Computed values

When tetragonal Ni9AlSn2 (P4/mmm) is calculated with MACE-MPA-0 (machine-learned potential), the G_H is 79.79 GPa, the polycrystalline Young's modulus (Hill) is 207.0 GPa, the C11 is 247.6 GPa, the C12 is 132.7 GPa, the C13 is 136.7 GPa and the C33 is 225.1 GPa.
We ran DFT-PBEsol on tetragonal RhIn2 (I4/mcm) and found that its C33 is 159.8 GPa, its C44 is 46.73 GPa, its isotropic Poisson ratio (VRH) is 0.314, its longitudinal wave velocity of the polycrystalline aggregate is 3.981 km s⁻¹, its transverse sound velocity v_t of the polycrystalline aggregate is 2.073 km s⁻¹ and its elastic Debye temperature θ_D is 256.5 K.
We ran r2SCAN+rVV10 on FeCo4Pt (P6/mmm) (+4.5% shear strain between [0001] and [11-20]) and found that its net magnetization is 1.80 μB/atom.
When Ga4As3F3 (Cm) is calculated with GLLB-SC, the theoretical band-gap energy is 1.57 eV.